Computed values

| crystal | symmetry | case | theory | hole mass (harmonic mean over directions) [m_e] |
|---|---|---|---|---|
| Nb$_{2}$Ba$_{3}$O$_{8}$ | R$\bar{3}$m, rhombohedral | using the Sr$_{3}$Nb$_{2}$O$_{8}$ cell parameters | SG4 | 1.269 |